First-principles data

Calculations on AlCo2Si2 (#164) with MS-PBEl yield a density of electronic states g(E) within roughly 0.2 eV on either side of the Fermi level of 0.293 states/eV per atom.
Calculations on GaAlPdRu (#47) with DFT-LDA yield a density of electronic states g(E) within roughly 0.2 eV on either side of the Fermi level of 0.305 states/eV per atom and a mean carrier speed at the Fermi energy of 5.506 10⁵ m/s.
Calculations on CsCl-type ZnAu with DFT (PBEsol) yield a density of electronic states g(E) within roughly 0.2 eV on either side of the Fermi level of 0.233 states/eV per atom and a mean carrier speed at the Fermi energy of 15.22 10⁵ m/s.
With BEEF-vdW, we obtain for Pt3SrO6 (#65) a density of electronic states g(E) within roughly 0.2 eV on either side of the Fermi level of 0.142 states/eV per atom.
Calculations on cobalt monogermanide (CoGe) (#62) (-1% biaxial strain parallel to (010)) with r²SCAN+rVV10+SOC yield a density of electronic states g(E) within roughly 0.2 eV on either side of the Fermi level of 0.768 states/eV per atom, an E_strained − E_unstrained of 1.570 meV/atom and an average of the two in-plane principal stresses (tension taken as positive) of -1.875 GPa.
With DFT (PBEsol), we obtain for GaBa3O (#221) a density of electronic states g(E) within roughly 0.2 eV on either side of the Fermi level of 0.940 states/eV per atom, a Hill-averaged shear modulus GH of 17.75 GPa, a Young's modulus E in the Hill approximation of 45.90 GPa, a C11 of 62.33 GPa, a C12 of 24.37 GPa and a C44 of 16.97 GPa.
Calculations on Ga5FeHf (#123) ([100] axis strained uniaxially by -1.2%) with LAK yield a density of electronic states g(E) within roughly 0.2 eV on either side of the Fermi level of 0.317 states/eV per atom.
With DFT-LDA, we obtain for CuNiAg2 (#123) a density of electronic states g(E) within roughly 0.2 eV on either side of the Fermi level of 0.564 states/eV per atom and a mean carrier speed at the Fermi energy of 5.201 10⁵ m/s.
With mBEEF, we obtain for NiNb (#123) (cell parameters taken from NbPt) a density of electronic states g(E) within roughly 0.2 eV on either side of the Fermi level of 0.808 states/eV per atom, a mean carrier speed at the Fermi energy of 5.007 10⁵ m/s, a spin polarization P close to the Fermi level of -0.85 % and a maximum site-projected spin moment of 0.383 μB.
With DFT (r2SCAN), we obtain for ZnCuCa4 (#123) (cell parameters taken from Ca4AuZn) a density of electronic states g(E) within roughly 0.2 eV on either side of the Fermi level of 0.912 states/eV per atom, a direction-averaged Drude plasma frequency of 4.385 eV, an in-plane Drude plasma frequency of 4.251 eV, a ħω_p,c of 4.640 eV, an orientation-averaged ρλ product of 14.71 10⁻¹⁶ Ω m² and an in-plane ρλ product of 15.21 10⁻¹⁶ Ω m².
With DFT (PBEsol), we obtain for A15 triniobium germanide (#223) ([001] axis strained uniaxially by -1.5%) a density of electronic states g(E) within roughly 0.2 eV on either side of the Fermi level of 1.329 states/eV per atom, an E_strained − E_unstrained of 1.393 meV/atom and an applied uniaxial stress (σ > 0 for tension) of -3.397 GPa.
With vdW-DF-C09, we obtain for Ga4LaCa (#44) a density of electronic states g(E) within roughly 0.2 eV on either side of the Fermi level of 0.491 states/eV per atom.
With optB88-vdW, we obtain for FeLu3Sb (#221) a density of electronic states g(E) within roughly 0.2 eV on either side of the Fermi level of 1.042 states/eV per atom, a Hill-averaged shear modulus GH of 26.98 GPa, a Young's modulus E in the Hill approximation of 70.87 GPa, a Poisson's ratio (Hill) of 0.313, a vL (polycrystal) of 3.253 km s⁻¹ and a vt (polycrystal) of 1.696 km s⁻¹.
With DFT (r2SCAN), we obtain for HfCuNiAl (P63mc) a density of electronic states g(E) within roughly 0.2 eV on either side of the Fermi level of 0.526 states/eV per atom.
Calculations on Al4RhLaSi2 (#123) with SG4 yield a density of electronic states g(E) within roughly 0.2 eV on either side of the Fermi level of 0.317 states/eV per atom.
With DFT-LDA, we obtain for GaYH6 (#166) (+2% biaxial strain parallel to (0001), zero out-of-plane strain) a density of electronic states g(E) within roughly 0.2 eV on either side of the Fermi level of 0.100 states/eV per atom.
With DFT (PBEsol), we obtain for Cu2Pt2Ba (#139) a density of electronic states g(E) within roughly 0.2 eV on either side of the Fermi level of 0.408 states/eV per atom, a Hill-averaged shear modulus GH of 24.23 GPa, a Young's modulus E in the Hill approximation of 67.48 GPa, a C11 of 147.3 GPa, a C12 of 55.82 GPa and a C13 of 104.4 GPa.
With DFT (PBEsol), we obtain for V2Hf3CN4 (#156) (cell parameters taken from Nb3V2CN4) a density of electronic states g(E) within roughly 0.2 eV on either side of the Fermi level of 0.650 states/eV per atom and a spin polarization P close to the Fermi level of -6.24 %.
Calculations on InRh7 (#225) with HSEsol yield a density of electronic states g(E) within roughly 0.2 eV on either side of the Fermi level of 0.781 states/eV per atom.
With DFT-LDA, we obtain for AuPd2Sn2Sb (R-3m) (remark: doubtful) a density of electronic states g(E) within roughly 0.2 eV on either side of the Fermi level of 0.441 states/eV per atom.
Calculations on HfAl5 (Cmmm) (+2% uniaxial strain along [001], other dimensions held) with r²SCAN-L yield a density of electronic states g(E) within roughly 0.2 eV on either side of the Fermi level of 0.549 states/eV per atom, an E_strained − E_unstrained of 2.306 meV/atom and an applied uniaxial stress (σ > 0 for tension) of 2.758 GPa.
Calculations on InRhZrMg (#216) with rSCAN yield a density of electronic states g(E) within roughly 0.2 eV on either side of the Fermi level of 0.507 states/eV per atom and a mean carrier speed at the Fermi energy of 3.816 10⁵ m/s.
Calculations on MoNbVP3 (#146) (+1.6% biaxial strain parallel to (0001)) with DFT (PBEsol) yield a density of electronic states g(E) within roughly 0.2 eV on either side of the Fermi level of 0.478 states/eV per atom, an E_strained − E_unstrained of 5.790 meV/atom and an average of the two in-plane principal stresses (tension taken as positive) of 4.194 GPa.
Calculations on Zn2CuY3 (#164) with SOGGA yield a density of electronic states g(E) within roughly 0.2 eV on either side of the Fermi level of 1.029 states/eV per atom.
With hybrid DFT (HSE06), we obtain for zinc metal (Zn) (#12) a density of electronic states g(E) within roughly 0.2 eV on either side of the Fermi level of 0.155 states/eV per atom, a mean carrier speed at the Fermi energy of 15.08 10⁵ m/s and an energy relative to hcp of 15.01 meV/atom.
Calculations on SnGe5C2 (#35) (P = 8 GPa) with OFR2 yield a density of electronic states g(E) within roughly 0.2 eV on either side of the Fermi level of 0.199 states/eV per atom.
Calculations on hcp cadmium metal with PBEsol+D3 (remark: doubtful: the k-mesh, or the interpolation on it, may be too coarse) yield a density of electronic states g(E) within roughly 0.2 eV on either side of the Fermi level of 0.202 states/eV per atom and a mean carrier speed at the Fermi energy of 15.07 10⁵ m/s.
With rev-vdW-DF2, we obtain for NiCuIn4 (P4/mmm) (on the lattice of NiAgIn4) a density of electronic states g(E) within roughly 0.2 eV on either side of the Fermi level of 0.424 states/eV per atom.
Calculations on PbCuSc (#216) (cell parameters taken from ScAuPb) with DFT (r2SCAN) yield a density of electronic states g(E) within roughly 0.2 eV on either side of the Fermi level of 0.165 states/eV per atom and a mean carrier speed at the Fermi energy of 3.787 10⁵ m/s.
Calculations on InGe2Te3 (P-3m1) (on the lattice of InSn2Te3) with DFT (PBEsol) yield a density of electronic states g(E) within roughly 0.2 eV on either side of the Fermi level of 0.448 states/eV per atom, a direction-averaged Drude plasma frequency of 3.901 eV, an in-plane Drude plasma frequency of 3.780 eV, a ħω_p,c of 4.131 eV, an orientation-averaged ρλ product of 20.95 10⁻¹⁶ Ω m² and an in-plane ρλ product of 22.18 10⁻¹⁶ Ω m².
With optB88-vdW, we obtain for ScZnIn (F-43m) a density of electronic states g(E) within roughly 0.2 eV on either side of the Fermi level of 0.229 states/eV per atom and a mean carrier speed at the Fermi energy of 3.562 10⁵ m/s.
Calculations on Pt3Mo2Mg (#123) with r²SCAN+SOC (remark: doubtful: the average over energy may be far from the value at the Fermi level itself, and can even change the other way) yield a density of electronic states g(E) within roughly 0.2 eV on either side of the Fermi level of 0.680 states/eV per atom.